| Crystal | Symmetry | Theory | Permittivity at 633 nm (ε1) | Permittivity at 633 nm (ε2) |
|---|---|---|---|---|
| RhNbAs2 | Pnma, no. 62 | r²SCAN | 9.6 | 18 |
| WNiIr2 | Pmmm | r²SCAN | 3.2 | 38 |
| Bi3Sn2Ba3 | C2/m, no. 12 | r2SCAN+rVV10 | 5.7 | 16 |
| AuPd2La | R-3m, no. 166 | r²SCAN | 1.6 | 12 |